Calculated properties

Within HSE06 (partly with r2SCAN force constants) + T-matrix and Boltzmann transport, arsenic vacancies in cubic AlAs (q = +3, defect density 1×10²⁰ cm⁻³, without phonon-carrier scattering) (remark: the same calculation in r2SCAN missed its lab check on dopants that give free carriers; the defect's scattering is probably a little low; a lower structure may have been missed; this charge state may not be the stable one) is found to have an average phonon-defect scattering rate at 0.5 THz of 0.17 ns⁻¹, an average phonon-defect scattering rate at 1 THz of 3.1 ns⁻¹, an average phonon-defect scattering rate at 1.5 THz of 20 ns⁻¹, an average phonon-defect scattering rate at 2 THz of 95 ns⁻¹, an average phonon-defect scattering rate at 3 THz of 140 ns⁻¹ and an average phonon-defect scattering rate at 4 THz of 140 ns⁻¹. A substitutional O impurity at the C site (OC) in 4H-SiC (4H, C(h) site, q = 0, O off-center, defect density 1e20 cm⁻³) was studied in r2SCAN + T-matrix and Boltzmann transport (remark: this method missed its lab check; rough, as a distortion around the defect is nearly unstable), where its average phonon-defect scattering rate at 2 THz equals 19 ns⁻¹, its average phonon-defect scattering rate at 3 THz equals 460 ns⁻¹, its average phonon-defect scattering rate at 4 THz equals 58 ns⁻¹, its average phonon-defect scattering rate at 6 THz equals 100 ns⁻¹, its average phonon-defect scattering rate at 8 THz equals 110 ns⁻¹ and its average phonon-defect scattering rate at 12 THz equals 97 ns⁻¹. K in an interstitial position (K_i) in c-Si (q = +1, defect density 1×10²⁰ cm⁻³, without phonon-carrier scattering) was studied in HSE06 (partly with r2SCAN force constants) + T-matrix and Boltzmann transport (remark: the same calculation in r2SCAN missed its lab check on dopants that give free carriers), where its average phonon-defect scattering rate at 1 THz equals 0.10 ns⁻¹, its average phonon-defect scattering rate at 1.5 THz equals 0.58 ns⁻¹, its average phonon-defect scattering rate at 2 THz equals 2.3 ns⁻¹, its average phonon-defect scattering rate at 3 THz equals 26 ns⁻¹, its average phonon-defect scattering rate at 4 THz equals 100 ns⁻¹ and its average phonon-defect scattering rate at 6 THz equals 200 ns⁻¹. Hg on Ga's site in wurtzite GaN (P63mc) (charge -1, no free-carrier scattering, 1e20 defects/cm³) was studied in PBEsol (partly with r2SCAN force constants) + T-matrix and Boltzmann transport (remark: the same calculation in r2SCAN missed its lab check on dopants that give free carriers; the defect's scattering is probably a little low; from a small supercell, whose images affect the defect strongly), where its average phonon-defect scattering rate at 1 THz equals 0.42 ns⁻¹, its average phonon-defect scattering rate at 1.5 THz equals 6.8 ns⁻¹, its average phonon-defect scattering rate at 2 THz equals 310 ns⁻¹, its average phonon-defect scattering rate at 3 THz equals 37 ns⁻¹, its average phonon-defect scattering rate at 4 THz equals 36 ns⁻¹ and its average phonon-defect scattering rate at 6 THz equals 54 ns⁻¹.